Simulation summary

elementary step HCO* → CO* + H* on the Al-terminated (110) surface of γ-TiAl by harmonic transition-state theory on r2SCAN+rVV10//rev-vdW-DF2 (remark: the same calculation in rev-vdW-DF2 missed its lab check on barriers; the slab's lower magnetic state isn't used) => log₁₀ of the forward rate constant k$_f$ (s⁻¹) at 200 °C 8.9, log₁₀ of the forward rate constant k$_f$ (s⁻¹) at 300 °C 9.7, log₁₀ of the forward rate constant k$_f$ (s⁻¹) at 400 °C 10.3, base-10 logarithm of the per-site reverse rate constant in s⁻¹ at 300 °C and unit coverages 6.4
NH$_3$-facilitated water attack on cluster-modeled SiO$_2$ (Si(OH)$_3$-OSi(OH)$_3$) with Si-O bond rupture in an aqueous medium, 3 additional explicit water molecules, 1 M etchant, associative mechanism by LC-ωPBE-D3(BJ)/SMD//B3LYP-D4 (remark: this method missed its lab check; the change with temperature is unreliable) => log10 of the Eyring rate constant per bond (s⁻¹) at 80 °C and 1 M etchant 2.8
silicon, Ga-C pair (Ga$_{\mathrm{Si}}$–C$_{\mathrm{i}}$), charge -1, Cs symmetry, local vibrational mode: the 2nd highest of 3 by r²SCAN => harmonic isotopic shift Δν relative to ¹²C on ¹³C labeling of the defect's C atom -22.3 1/cm, ²⁸Si→³⁰Si isotope shift of the harmonic frequency for one Si atom 1.75 Å from the defect's C -5.5 1/cm
the gas-phase reaction GaMeCl2 → GaCl2 + Me by PBE0-D3(BJ) => r(Ga-C), leaving ligand, reactant geometry 1.930 Å, total bond order to the leaving ligand (Wiberg-Mayer analysis) 0.90, relaxed force constant of the breaking bond 253 N/m, q$_{Bader}$(LG), reactant (LG = leaving group) -0.30 e, electronic bond dissociation energy without fragment relaxation 351 kJ mol⁻¹
indium gallium zinc oxide (R3m), In-site Li (Li$_{\mathrm{In}}$), ordered model, q = -2, n$_{def}$ = 1×10²⁰ cm⁻³, without phonon-carrier scattering by r2SCAN + T-matrix and Boltzmann transport (remark: this method missed its lab check on dopants that give free carriers; the defect's scattering is probably a little low; the real, disordered material conducts heat much less well; rough, as an atom is too loosely held to be harmonic) => κ$_L$ (⊥ c, 300 K) 20.8 W/(m·K), phonon thermal conductivity parallel to the c-axis at T = 300 K 16.9 W/(m·K)
gas-phase dissociation SiPh(OMe)3 → Si(OMe)3 + Ph by ωB97M-V//ωB97X-D3(BJ) (remark: not checked against measurements) => BDE(0 K) 4.68 eV
the aqueous half-reaction [RuO2(H2O)4]²⁺ + 2 H⁺ + 2 e⁻ ⇌ [RuO(H2O)5]²⁺ by ωB97M-V/SMD//B3LYP-D4 with 12 explicit outer waters (remark: the method's mean absolute error on like measurements is 0.19 V) => standard reduction potential vs. SHE 1.70 V
gaseous RuCpCl(CO)2⁻, anion of: dicarbonylchloro(cyclopentadienyl)ruthenium by ωB97M-V//ωB97X-D3(BJ) => multiplicity of the electronic ground state 2